{"compound": "inward hopping of O atoms at the CoSi2(110) surface with Co/Si termination", "system": "weakest-bound O_ads of 4 per cell (4.9 atoms nm⁻²), starting in the first 2.15 Å below the surface and ending 2.15–4.3 Å below it, both at minimum-energy sites, coadsorbates staying on the surface", "method": "RPBE on rescaled rev-vdW-DF2 geometries", "remark": "not checked against measurements; a whole plane shifted sideways, so it may depend on the slab's size; not the effective barrier, as the route passes a lower minimum that would trap the atom", "energy of the saddle point relative to the starting site (without zero-point energy) [eV]": 0.58}
{"compound": "diffusion of subsurface O toward the Ru(10-10) surface", "system": "7 O adatoms per cell (10.1 nm⁻²), the most weakly bound one resurfacing from its preferred site at most 2.15 Å deep to its preferred surface site while the rest remain adsorbed", "method": "RPBE on rescaled rev-vdW-DF2 geometries", "remark": "not checked against measurements; a lower route may have been missed; the saddle leads to a state with another adatom moved; not the effective barrier, as the route passes a lower minimum that would trap the atom", "energy of the saddle point relative to the starting site (without zero-point energy) [eV]": 0.31}